{"compound": "tetragonal Ba2Pt3ZnSi4", "space_group": "#115", "system": "neutral Si_i center, 30 atoms/cell", "method": "DFT-PBEsol", "density of states within about 0.4 eV of the Fermi level [states/eV per atom]": 0.417}
{"compound": "Nb2VRh", "space_group": "P42/mmc", "method": "r2SCAN+SOC", "density of states within about 0.4 eV of the Fermi level [states/eV per atom]": 0.936}
{"compound": "orthorhombic ordered Hf0.5Zr0.5Si", "space_group": "#38", "system": "Ge_Si center (next to 4 Hf, 2 Si and 3 Zr), substituted fraction x = 1/12", "method": "optB88-vdW", "density of states within about 0.4 eV of the Fermi level [states/eV per atom]": 0.323}
{"compound": "CsCl-type PdCu", "system": "As_Pd center, substituted fraction x = 1/16", "method": "WC", "remark": "doubtful", "density of states within about 0.4 eV of the Fermi level [states/eV per atom]": 0.721}
{"compound": "trigonal Hf2Ti3Nb3C4", "space_group": "#156", "system": "N_C center (site 3 of 4), substituted fraction x = 1/16", "method": "DFT-HSE06", "density of states within about 0.4 eV of the Fermi level [states/eV per atom]": 0.514}
{"compound": "tetragonal Sr4YSe5", "space_group": "#87", "system": "S_Se center (next to 4 Sr and 2 Y), substituted fraction x = 1/15", "method": "rev-vdW-DF2", "density of states within about 0.4 eV of the Fermi level [states/eV per atom]": 0.270}
{"compound": "triclinic Ti3Al7", "space_group": "#2", "method": "DFT-r2SCAN", "density of states within about 0.4 eV of the Fermi level [states/eV per atom]": 0.437}
{"compound": "tetragonal SrPtGa6", "space_group": "#123", "system": "neutral H_i center, 32 atoms/cell", "method": "vdW-DF3-opt2", "density of states within about 0.4 eV of the Fermi level [states/eV per atom]": 0.296}
{"compound": "Zr3TiMo2N6", "space_group": "P-1", "system": "neutral Mo-on-Zr antisite (site 2 of 2), 36-atom cell", "method": "DFT-PBEsol", "density of states within about 0.4 eV of the Fermi level [states/eV per atom]": 0.419}
{"compound": "Mg3Y3Ir2Al", "space_group": "P31m", "method": "vdW-DF3-opt2", "density of states within about 0.4 eV of the Fermi level [states/eV per atom]": 0.617}
{"compound": "trigonal ordered Sr0.75Ca0.25Al2", "space_group": "#156", "system": "La_Sr center (next to 12 Al and 4 Sr), substituted fraction x = 1/9", "method": "WC", "density of states within about 0.4 eV of the Fermi level [states/eV per atom]": 0.501}
{"compound": "tetragonal Rh3Sn", "space_group": "#139", "system": "Bi_Sn center, substituted fraction x = 1/8", "method": "r2SCAN-L", "density of states within about 0.4 eV of the Fermi level [states/eV per atom]": 1.103}
{"compound": "trigonal Ti2TaB6", "space_group": "#162", "system": "neutral V_Ta center, 54 atoms/cell", "method": "DFT-PBEsol", "density of states within about 0.4 eV of the Fermi level [states/eV per atom]": 0.167}
{"compound": "monoclinic TaMo2S6", "space_group": "#8", "method": "rev-vdW-DF2", "density of states within about 0.4 eV of the Fermi level [states/eV per atom]": 0.320}
{"compound": "monoclinic HfTa4VC4", "space_group": "#10", "system": "N_C center (next to 2 Hf, 3 Ta and 1 V), substituted fraction x = 1/16", "method": "DFT-PBEsol", "density of states within about 0.4 eV of the Fermi level [states/eV per atom]": 0.346}
{"compound": "Cs2NaVCl6", "space_group": "Fm-3m", "system": "Te substituting for Cl, 16.7% Te", "method": "MS-PBEl", "density of states within about 0.4 eV of the Fermi level [states/eV per atom]": 0.107, "spin polarisation near the Fermi level [%]": 96.85, "net spin moment of the cell [μB]": 1, "largest spin moment on one atom [μB]": 1.802}